Computed values

compound; case; theory; remark; log10 γ (reaction probability per gas-phase collision with the surface, no blocking by the layer, 300 °C)
reaction Ru(cymene)(chd)* → Ru(cymene)* + chd* on Ru(10-15) precovered with 0.6 cymene per nm²; 1.69 nm² cell, chd: 1,3-cyclohexadiene, cymene: p-cymene; harmonic transition-state theory on r²SCAN+rVV10//rev-vdW-DF2; "the same calculation in rev-vdW-DF2 missed its lab check on clean surfaces' barriers; the barrier may be far too high, as the path may not begin at the reactant's lowest pose; the layer rearranges into a higher form than its reference, and a lower one may exist; close to its periodic image, so may depend on the cell's size; the search may have missed a lower arrangement of the layer; may be too fast, as any rise to the separated fragments isn't counted"; 0.0
the reaction Ir(CH2CHCH2)3* → Ir(CH2CHCH2)2* + CH2CHCH2* on Ir(111) precovered with 5.6 NH per nm²; 1.61 nm² cell; harmonic transition-state theory on rev-vdW-DF2; "this method missed its lab check on clean surfaces' barriers; the layer has a lower arrangement that the search missed; the search may have missed a lower arrangement of the layer; any barrier to entering the layer is left out; no saddle, and the path may rise further; may be too fast, as any rise to the separated fragments isn't counted"; -5.1
HCHO* dissociation to CH2* + O* on F/Mo(110) with 10.7 F atoms/nm²; periodic surface cell of 1.12 square nanometres; harmonic transition-state theory on r²SCAN+rVV10//rev-vdW-DF2; "the same calculation in rev-vdW-DF2 missed its lab check on clean surfaces' barriers; the layer has a lower arrangement that the search missed; the layer rearranges into a higher form than its reference, and a lower one may exist; any barrier to entering the layer is left out"; 0.0
the reaction Mo((CH3)3CN)2(N(CH3)2)2* → Mo((CH3)3CN)2(CH3NCH2)(N(CH3)2)* + H* on Si-terminated tetragonal MoSi2(112) precovered with 2.4 N(CH3)2 per nm²; 1.65 nm² cell; harmonic transition-state theory on RPBE//rev-vdW-DF2; may be too fast, as any rise to the separated fragments isn't counted; -52.6
reaction Rh(acac)(cod)* → Rh(cod)* + acac* on Rh(111) precovered with 2.5 CH3 per nm²; 1.57 nm² cell, acac: acetylacetonate, cod: 1,5-cyclooctadiene; harmonic transition-state theory on optB88-vdW//rev-vdW-DF2; "the same calculation in rev-vdW-DF2 missed its lab check on clean surfaces' barriers; the layer rearranges into a higher form than its reference, and a lower one may exist; the search may have missed a lower arrangement of the layer; any barrier to entering the layer is left out; DFT didn't follow the whole path; may be too fast, as any rise to the separated fragments isn't counted"; 0.0
surface reaction Al(CH3)2Cl* → Al(CH3)2* + Cl* on the (110) face of NiAl with mixed Al–Ni termination and 2.4 preadsorbed OCH(CH3)CH2N(CH3)2 per nm²; 1.64 nm² cell, dmap: 1-dimethylamino-2-propoxide; harmonic transition-state theory on optB88-vdW//rev-vdW-DF2; "the same calculation in rev-vdW-DF2 missed its lab check on clean surfaces' barriers; the layer has a lower arrangement that the search missed; any barrier to entering the layer is left out; may be too fast, as any rise to the separated fragments isn't counted"; -1.6